formula, symmetry, case, functional, result
ordered Mg0.2Cd0.8Se, R3m, (0001) in-plane biaxial strain of -2.4%, DFT (LDA), "energy relative to the unstrained cell 9.010 meV/atom; mean in-plane stress, positive in tension -2.232 GPa"
HfPt2Se5Te, P3m1, -0.8% biaxial strain in the (0001) plane, r²SCAN+D3(BJ), "energy relative to the unstrained cell 1.353 meV/atom; mean in-plane stress, positive in tension -1.202 GPa"
Pd7In, I4/mmm, "uniaxial ε_[100] = +3%, ε_⊥ = 0", GFN1-xTB (tight binding), "energy relative to the unstrained cell 7.684 meV/atom; uniaxial stress, positive in tension 4.346 GPa"
Cs2SeCl4Br2, I4/mmm, "+3% (001) biaxial strain, out-of-plane dimension fixed", PET-OMat-S (machine-learned potential), "energy relative to the unstrained cell 3.789 meV/atom; mean in-plane stress, positive in tension 0.501 GPa"
ordered MgS0.2Se0.8, I4/mmm, (001) in-plane biaxial strain of +1.5%, BLYP, "energy relative to the unstrained cell 3.349 meV/atom; mean in-plane stress, positive in tension 1.578 GPa"
CdCN2, I-42d, (100) in-plane biaxial strain of +0.75%, PET-OMAD-S+D3(BJ) (machine-learned potential), "energy relative to the unstrained cell 0.267 meV/atom; mean in-plane stress, positive in tension 0.379 GPa"
PbTe, P63/mmc, +2.4% biaxial strain in the (11-20) plane, DFT-PBEsol, "energy relative to the unstrained cell 7.997 meV/atom; mean in-plane stress, positive in tension 1.594 GPa"
Na2LaScSeS3, Pm, -1% biaxial strain in the (010) plane, PET-OMat-S (machine-learned potential), "energy relative to the unstrained cell 1.317 meV/atom; mean in-plane stress, positive in tension -0.896 GPa"
Mg2Y2LuIn, P-3m1, (0001) in-plane biaxial strain of +1.5%, PET-OMAD-S (machine-learned potential), "energy relative to the unstrained cell 4.360 meV/atom; mean in-plane stress, positive in tension 1.786 GPa"
Hf3SnO8, I-42m, +2.4% biaxial strain in the (001) plane, r²SCAN+D3(BJ)-ATM, "energy relative to the unstrained cell 21.40 meV/atom; mean in-plane stress, positive in tension 12.38 GPa"
alpha-Ti, P63/mmc, "+1.5% (10-10) biaxial strain, out-of-plane dimension fixed", PET-OMAD-S (machine-learned potential), "energy relative to the unstrained cell 5.723 meV/atom; mean in-plane stress, positive in tension 3.840 GPa"
w-BN, -, "uniaxial ε_[11-20] = -4.5%, ε_⊥ = 0", rSCAN, "energy relative to the unstrained cell 40.97 meV/atom; uniaxial stress, positive in tension -51.49 GPa"
Cs2AgTaSe4, Fddd, -1% uniaxial strain parallel to [010], optPBE-vdW, "energy relative to the unstrained cell 0.208 meV/atom; uniaxial stress, positive in tension -0.163 GPa"
Ga4NP2As, I-42m, under +1.8% shear between [110] and [001], DFT-r2SCAN, energy relative to the unstrained cell 1.521 meV/atom; shear stress 1.494 GPa
NiRhF6, R-3, -1.2% biaxial strain in the (0001) plane, PET-OMat-S (machine-learned potential), "energy relative to the unstrained cell 0.545 meV/atom; mean in-plane stress, positive in tension -0.597 GPa"
ordered Mg0.5Zn0.5O, P-4m2, (001) in-plane biaxial strain of -3%, PET-OMat-S (machine-learned potential), "energy relative to the unstrained cell 8.653 meV/atom; mean in-plane stress, positive in tension -3.881 GPa"
Ba2NF, R-3m, (0001) in-plane biaxial strain of +0.8%, optB88-vdW, "energy relative to the unstrained cell 0.762 meV/atom; mean in-plane stress, positive in tension 0.757 GPa"
MgCdZn2O4, Cmmm, under +2.25% shear between [010] and [001], vdW-DF2, energy relative to the unstrained cell -0.133 meV/atom; shear stress 0.349 GPa
Al4C2SSe, I-4, under +3.6% shear between [100] and [001], PET-OMat-S (machine-learned potential), energy relative to the unstrained cell 5.929 meV/atom; shear stress 3.261 GPa
2H-ScCuO2, -, -1% uniaxial strain parallel to [1-100], r²SCAN+D3(BJ)-ATM, "energy relative to the unstrained cell 0.748 meV/atom; uniaxial stress, positive in tension -1.900 GPa"
IrIn6, P4/mmm, "-3% (001) biaxial strain, out-of-plane dimension fixed", PET-OMAD-S (machine-learned potential), "energy relative to the unstrained cell 21.55 meV/atom; mean in-plane stress, positive in tension -5.156 GPa"
NaAgF6, R-3, +2% uniaxial strain along [1-100], DFT-PBEsol, "energy relative to the unstrained cell 0.158 meV/atom; uniaxial stress, positive in tension 0.173 GPa"
Ba2PbF6, Immm, +0.8% biaxial strain in the (010) plane, DFT-r2SCAN, "energy relative to the unstrained cell 0.764 meV/atom; mean in-plane stress, positive in tension 0.802 GPa"
K2SnHfSe4, P2/m, under +1.12% shear between [100] and [010], PET-MAD-S 1.6 (machine-learned potential), energy relative to the unstrained cell 0.326 meV/atom; shear stress 0.344 GPa